DFT results

At the DFT-r2SCAN level, ordered Ba0.25Ca0.75Al2 (P3m1) shows a lattice parameter a of 5.779 Å and a c lattice constant of 9.306 Å.
At the DFT-r2SCAN level, a copper-for-chromium substitution (8-fold site) in Cr3Au5 (Cmmm) (16.7% Cu-doped) (remark: not the ground state) shows a lattice parameter a of 7.540 Å, a b of 8.394 Å, a c lattice constant of 4.227 Å, an average nearest-neighbor distance at the 8-coordinate dopant site of 2.741 Å and a relative change in mean atomic volume of -2.015 %.